Calculated properties

* tetragonal SrTiO3 [I4/mcm], Ir on Ti's site, charge +1, spin 1, about C1 symmetry, nucleus: O with 1 Ir at 1.88 Å, 1 Ti at 2.13 Å and 2 Sr at 2.68 to 2.69 Å, 1.88 Å from the atom with the most spin: HSE (remark: some of the distortion may be the host's own) isotropic ¹⁷O hyperfine constant A_iso -10.4 MHz, ¹⁷O dipolar hyperfine coupling T (A∥ = a_iso + 2T) 11.4 MHz, e²qQ/h for ¹⁷O -4.03 MHz, EFG asymmetry parameter η 0.03, ∫(ρ↑ − ρ↓) dV over the atom's Voronoi cell 0.271 electrons, site-projected net spin of s character (PAW sphere) 0.004 electrons
* monoclinic zirconium(IV) oxide, (Hf(Zr) + La(Zr)) complex, charge 0, spin 1/2, about C1 symmetry, nucleus: O with 1 Hf at 2.04 Å, 1 O at 2.11 Å, 1 Zr at 2.12 Å and 1 La at 2.38 Å, with the most spin: HSE (remark: a lower, rearranged state exists) isotropic ¹⁷O hyperfine constant A_iso -57.0 MHz, ¹⁷O dipolar hyperfine coupling T (A∥ = a_iso + 2T) -78.8 MHz, e²qQ/h for ¹⁷O -7.96 MHz, EFG asymmetry parameter η 0.31, ∫(ρ↑ − ρ↓) dV over the atom's Voronoi cell 0.477 electrons, site-projected net spin of s character (PAW sphere) 0.010 electrons
* B1 magnesium monoxide, (B(Mg) + Ti(Mg)) complex, charge -1, spin 1, about Cs symmetry, nucleus: O with 5 Mg at 1.96 to 2.07 Å, 3.68 Å from the atom with the most spin, mean of 2 alike: DD-PBE0 on HSE06 geometries isotropic ¹⁷O hyperfine constant A_iso -8.56 MHz, ¹⁷O dipolar hyperfine coupling T (A∥ = a_iso + 2T) -1.68 MHz, e²qQ/h for ¹⁷O 1.45 MHz, ∫(ρ↑ − ρ↓) dV over the atom's Voronoi cell 0.020 electrons
* alpha-quartz silicon(IV) oxide [P3₂21], Kᵢ, charge 0, spin 1/2, about C1 symmetry, nucleus: O with 2 Si at 1.60 to 1.62 Å, 3.32 Å from the atom with the most spin: PBEsol on HSE06 geometries (remark: this charge is never the stable one) isotropic ¹⁷O hyperfine constant A_iso -11.0 MHz, ¹⁷O dipolar hyperfine coupling T (A∥ = a_iso + 2T) -0.71 MHz, e²qQ/h for ¹⁷O -5.16 MHz, ∫(ρ↑ − ρ↓) dV over the atom's Voronoi cell 0.014 electrons